{"formula": "the reaction CH3CN* + O* → CH2CN* + OH* on Mo(110)", "xc": "rev-vdW-DF2", "remark": "this method missed its lab check", "activation energy E_a (reference: reactants adsorbed separately) [eV]": 1.86}
{"formula": "the reaction Rh(EtCp)(chd)* + H* → Rh(chd)* + EtCpH* on Rh(111)", "case": "EtCpH: 1-ethylcyclopentadiene, chd: 1,3-cyclohexadiene", "xc": "RPBE//rev-vdW-DF2", "remark": "the path may rise further; only an estimate, as no saddle converged", "activation energy E_a (reference: reactants adsorbed separately) [eV]": 0.97}
{"formula": "reaction Ir(chd)* + O* → Ir(cyclo[CH2CHCHCHCHCH])* + OH* on Ir(211)", "case": "chd: 1,3-cyclohexadiene", "xc": "rev-vdW-DF2", "remark": "this method missed its lab check", "activation energy E_a (reference: reactants adsorbed separately) [eV]": 1.44}
{"formula": "the reaction H2O* + Cl* → HCl* + OH* on Si-terminated Mo3Si(110)", "xc": "r²SCAN+rVV10//rev-vdW-DF2", "remark": "the same calculation in rev-vdW-DF2 missed its lab check", "activation energy E_a (reference: reactants adsorbed separately) [eV]": 0.66}
{"formula": "the reaction NH* + O* → OH* + N* on Al-terminated θ-CuAl2(001)", "xc": "RPBE//rev-vdW-DF2", "activation energy E_a (reference: reactants adsorbed separately) [eV]": 1.91}
{"formula": "Ti(CH3)Cl3(ad) + H(ad) → TiCl3(ad) + CH4(ad) on TiSi2(021) (C49 phase, Si termination, a < c < b)", "xc": "optB88-vdW//rev-vdW-DF2", "remark": "the same calculation in rev-vdW-DF2 missed its lab check; a lower minimum lies just before the saddle; DFT didn't follow the whole path", "activation energy E_a (reference: reactants adsorbed separately) [eV]": 0.41}
{"formula": "reaction SiCH3* + H* → CH4* + Si* on Ru/Si-terminated CsCl-type RuSi(110)", "xc": "RPBE//rev-vdW-DF2", "activation energy E_a (reference: reactants adsorbed separately) [eV]": 2.42}
{"formula": "elementary step cyclo[C(CHC)CHCHCHCH]* + O* -> cyclo[C(CHC)CCHCHCH]* + OH* on the Ru(0001) surface", "xc": "rev-vdW-DF2", "remark": "this method missed its lab check", "activation energy E_a (reference: reactants adsorbed separately) [eV]": 1.87}
{"formula": "step in which adsorbed CH3CH(CH3)NC(CH3)O and adsorbed O react to give adsorbed CH3CH(CH2)NC(CH3)O and adsorbed OH on Co(0001)", "xc": "rev-vdW-DF2", "remark": "this method missed its lab check", "activation energy E_a (reference: reactants adsorbed separately) [eV]": 1.47}
{"formula": "the reaction MoOCl4* + SiH3* → MoOCl3* + SiH3Cl* on Si-terminated hexagonal MoSi2(10-11)", "xc": "rev-vdW-DF2", "remark": "this method missed its lab check; close to its periodic image, so may depend on the cell's size; only an estimate, as no saddle converged; further bonds break past the saddle", "activation energy E_a (reference: reactants adsorbed separately) [eV]": 1.72}
{"formula": "the reaction TiBr4* + SiH3* → TiBr3* + SiH3Br* on Si-terminated TiSi(210) (axes b < c < a)", "xc": "RPBE//rev-vdW-DF2", "remark": "a lower minimum lies just before the saddle", "activation energy E_a (reference: reactants adsorbed separately) [eV]": 0.73}
{"formula": "the reaction Ti(CH3CH(CH3)O)3(NH)* + H* → Ti(CH3CH(CH3)O)2(NH)* + CH3CH(CH3)OH* on N/Ti-terminated TiN(100)", "xc": "optB88-vdW//rev-vdW-DF2", "remark": "the same calculation in rev-vdW-DF2 missed its lab check; the saddle is only one stage's, and another may be higher; DFT didn't follow the whole path", "activation energy E_a (reference: reactants adsorbed separately) [eV]": 1.42}
{"formula": "the reaction RhCl(PF3)2* + SiCl3* → Rh(PF3)2* + SiCl4* on Si-terminated MnP-type RhSi(011) (axes b < a < c)", "xc": "r²SCAN+rVV10//rev-vdW-DF2", "remark": "the same calculation in rev-vdW-DF2 missed its lab check; further bonds break past the saddle", "activation energy E_a (reference: reactants adsorbed separately) [eV]": 1.38}
{"formula": "reaction Ni(acac)* + O* → Ni(CH3C(O)CHC(CH2)O)* + OH* on Ni(111)", "case": "acac: acetylacetonate", "xc": "rev-vdW-DF2", "remark": "this method missed its lab check; the barrier may be too low, as DFT didn't follow the whole path", "activation energy E_a (reference: reactants adsorbed separately) [eV]": 0.86}
{"formula": "the reaction Ir(acac)3* + H* → Ir(acac)2* + Hacac* on Al/Ir-terminated IrAl(110)", "case": "Hacac: acetylacetone (enol), acac: acetylacetonate", "xc": "RPBE//rev-vdW-DF2", "remark": "the path may rise further; only an estimate, as no saddle converged", "activation energy E_a (reference: reactants adsorbed separately) [eV]": 1.53}
{"formula": "reaction TiBr4* + AlH2* → AlH2Br* + TiBr3* on the Al-terminated Al3Ti(110) surface", "xc": "r²SCAN+rVV10//rev-vdW-DF2", "remark": "the same calculation in rev-vdW-DF2 missed its lab check; may include the slab's own magnetism; the program warned about an electronic state", "activation energy E_a (reference: reactants adsorbed separately) [eV]": 0.18}